Formula	Space group	Case	Method	Remark	Surface formation energy [J/m2]
Zr2TiAl3 intermetallic	P6_3/mmc	(10-10)-oriented surface, film thickness 9.3 Å	PET-MAD-S 1.6 (machine-learned potential)	-	1.8
CsTlZn2Sb2 (cesium thallium zinc antimonide)	P-3m1	(11-20)-oriented surface, film thickness 11.3 Å	PET-OMat-S (machine-learned potential)	-	0.2
Ta2Al intermetallic	I4/mcm	(101)-oriented surface, film thickness 13.9 Å	EAM (force field)	-	1.5
PbCdOCl2(001) surface	P2_1/c	film thickness 8.9 Å	HSEsol	doubtful: it includes the strain energy of another functional's geometry	0.5